Simulation summary

compound; space group; theory; result
AlZn6Ca12; Im-3; r²SCAN; "Ca-site V_zz 1.42 ×10²¹ V/m²; η_Q(Ca) 0.04; absolute value of eQV_zz/h at the calcium nucleus 1.40 MHz; position of the highest-frequency peak in the calcium NQR spectrum 0.300 MHz; Zn-site V_zz 3.98 ×10²¹ V/m²; η_Q(Zn) 0.86"
ScAgS2; P-3m1; r²SCAN; "S-site V_zz 1.18 ×10²¹ V/m²; η_Q(S) 0.00; absolute value of eQV_zz/h at the sulfur nucleus 1.99 MHz; position of the highest-frequency peak in the sulfur NQR spectrum 0.994 MHz"
Sn3Ni4Ca2Ge; P-4m2; r²SCAN; "Ca-site V_zz 0.60 ×10²¹ V/m²; η_Q(Ca) 0.32; absolute value of eQV_zz/h at the calcium nucleus 0.589 MHz; position of the highest-frequency peak in the calcium NQR spectrum 0.125 MHz; Ge-site V_zz -7.12 ×10²¹ V/m²; η_Q(Ge) 0.00"
ZrAgDyS4; Imma; r²SCAN; "Ag-site V_zz 0.51 ×10²¹ V/m²; η_Q(Ag) 0.32; Zr-site V_zz -3.59 ×10²¹ V/m²; η_Q(Zr) 0.17; absolute value of eQV_zz/h at the zirconium nucleus 15.3 MHz; position of the highest-frequency peak in the zirconium NQR spectrum 4.56 MHz"
NiCO3; R-3c; r2SCAN+U; "Ni-site V_zz -0.34 ×10²¹ V/m²; η_Q(Ni) 0.00; absolute value of eQV_zz/h at the nickel nucleus 1.32 MHz; position of the highest-frequency peak in the nickel NQR spectrum 0.658 MHz; C-site V_zz 2.91 ×10²¹ V/m²; η_Q(C) 0.00"
Sn2AlY; P4/mmm; r²SCAN; "Sn-site V_zz 16.7 ×10²¹ V/m²; η_Q(Sn) 0.46"
Rb2MnH5; P4/mmm; r²SCAN; "Rb-site V_zz 8.48 ×10²¹ V/m²; η_Q(Rb) 0.51; absolute value of eQV_zz/h at the rubidium nucleus 27.4 MHz; position of the highest-frequency peak in the rubidium NQR spectrum 14.3 MHz; Mn-site V_zz 1.19 ×10²¹ V/m²; η_Q(Mn) 0.00"
silver fluoride (AgF); P63/mmc; r²SCAN; "Ag-site V_zz -1.10 ×10²¹ V/m²; η_Q(Ag) 0.00; F-site V_zz 0.91 ×10²¹ V/m²; η_Q(F) 0.00"
Co2TaMg; P4/mmm; r²SCAN; "Mg-site V_zz -0.87 ×10²¹ V/m²; η_Q(Mg) 0.00; absolute value of eQV_zz/h at the magnesium nucleus 4.20 MHz; position of the highest-frequency peak in the magnesium NQR spectrum 1.26 MHz; Ta-site V_zz 10.5 ×10²¹ V/m²; η_Q(Ta) 0.00"
Ni7Si2Sb; I4/mmm; r²SCAN; "Si-site V_zz 0.14 ×10²¹ V/m²; η_Q(Si) 0.00; Sb-site V_zz -0.70 ×10²¹ V/m²; η_Q(Sb) 0.00; absolute value of eQV_zz/h at the antimony nucleus 9.15 MHz; position of the highest-frequency peak in the antimony NQR spectrum 2.75 MHz"
LiFeVP4O14; P1; r2SCAN+U; "V-site V_zz 6.88 ×10²¹ V/m²; η_Q(V) 0.41; absolute value of eQV_zz/h at the vanadium nucleus 8.66 MHz; position of the highest-frequency peak in the vanadium NQR spectrum 1.82 MHz"
BaThP2O8; C2/c; r²SCAN; "Ba-site V_zz -7.51 ×10²¹ V/m²; η_Q(Ba) 0.36; absolute value of eQV_zz/h at the barium nucleus 42.8 MHz; position of the highest-frequency peak in the barium NQR spectrum 21.9 MHz; Th-site V_zz 30.2 ×10²¹ V/m²; η_Q(Th) 0.29"